Computed values

r2SCAN+rVV10 gives GeIn<sub>2</sub>Te<sub>4</sub> [R3m] a ΔH<sub>f</sub> of -0.29 eV per atom.

PBEsol gives In<sub>3</sub>GaTe<sub>6</sub> [R3] a ΔH<sub>f</sub> of -0.17 eV per atom.

r2SCAN+SOC gives LaTiN<sub>2</sub> [P4/mmm] a ΔH<sub>f</sub> of -1.50 eV per atom.

PET-OMat-S (machine-learned potential) predicts that Rh<sub>4</sub>NiRuAl<sub>6</sub> [I4/mmm] has a ΔH<sub>f</sub> of -0.95 eV per atom.

r2SCAN predicts that MgLi<sub>2</sub>SiSe<sub>4</sub> [I-42m] has a ΔH<sub>f</sub> of -1.13 eV per atom.

r2SCAN gives GaPS2Se2 [P1] a ΔH<sub>f</sub> of -0.45 eV per atom.

PET-OMat-S (machine-learned potential) gives Pt<sub>3</sub>Zn [I4/mmm] a ΔH<sub>f</sub> of -0.27 eV per atom.

PBEsol predicts that SrInClBr<sub>2</sub> [P2<sub>1</sub>/m] has a ΔH<sub>f</sub> of -1.72 eV per atom.

PBEsol gives cubic MnV<sub>2</sub>O<sub>4</sub> (remark: not the ground state) a ΔH<sub>f</sub> of -2.01 eV per atom.

WC gives Na3OI [Pm-3m] a ΔH<sub>f</sub> of -1.33 eV per atom.

PBEsol gives Ba<sub>2</sub>Cu<sub>3</sub>S<sub>5</sub> [Cmmm] a ΔH<sub>f</sub> of -0.92 eV per atom.

LDA predicts that Ag<sub>2</sub>GeSiS<sub>4</sub> [Fmm2] has a ΔH<sub>f</sub> of -0.41 eV per atom.

HSE06 predicts that V2Ru2CoPt3 [Fmmm] has a ΔH<sub>f</sub> of -0.30 eV per atom.

AM05 predicts that KGaGeSeS<sub>3</sub> [P1] (remark: doubtful: it includes the strain energy of another functional's geometry) has a ΔH<sub>f</sub> of -0.66 eV per atom.

SevenNet-0 (machine-learned potential) predicts that MnFe<sub>2</sub>Hf<sub>3</sub>Sb<sub>6</sub> [P-31m] (remark: doubtful: it relaxed to a cell whose proportions differ from the given one's by over 8%) has a ΔH<sub>f</sub> of -0.26 eV per atom.

PET-OMat-S+D3(BJ) (machine-learned potential) gives NaZnTeH [R-3m] a ΔH<sub>f</sub> of -0.44 eV per atom.

PBEsol predicts that CsLaTi<sub>2</sub>O<sub>6</sub> [C2/m] has a ΔH<sub>f</sub> of -3.02 eV per atom.

PBEsol predicts that Ba<sub>2</sub>OTe [P4/nmm] has a ΔH<sub>f</sub> of -2.27 eV per atom.

HSE06 predicts that Sc<sub>2</sub>ZnGeO<sub>6</sub> [R3] has a ΔH<sub>f</sub> of -2.66 eV per atom.

vdW-DF3-opt1 predicts that I-Cu<sub>2</sub>WS<sub>4</sub> has a ΔH<sub>f</sub> of -0.54 eV per atom.

vdW-DF-cx predicts that FrRbAg<sub>2</sub>TeSe [C2/m] (remark: doubtful: it includes the strain energy of another functional's geometry) has a ΔH<sub>f</sub> of -0.62 eV per atom.

PBEsol gives In<sub>2</sub>SnTe<sub>4</sub>S [P1] a ΔH<sub>f</sub> of -0.18 eV per atom.

LDA gives spinel ZnGa<sub>2</sub>O<sub>4</sub> (remark: doubtful: it includes the strain energy of another functional's geometry) a ΔH<sub>f</sub> of -2.27 eV per atom.

HSE06 gives FrRbCuAgTe<sub>2</sub> [C2/m] a ΔH<sub>f</sub> of -0.73 eV per atom.